With SevenNet-0 (machine-learned potential), we obtain for the (110) surface of TiGeSi in F222 (8.4 Å film) an E_surf of 1.32 J/m2.
With DFT-r2SCAN, we obtain for the (0 1 0) face of hydrophilite (calcium chloride) (16.2 Å thick layer) an E_surf of 0.32 J/m2.
With AM05, we obtain for the Al3In(0001) surface in No. 194 (10.3 Å thick layer) (remark: doubtful: it includes the strain energy of another functional's geometry) an E_surf of 0.70 J/m2.
With DFT-r2SCAN, we obtain for the (110) surface of HgZnO2 in Cmmm (18.3 Å film) (remark: doubtful: it includes the strain energy of another functional's geometry) an E_surf of 0.35 J/m2.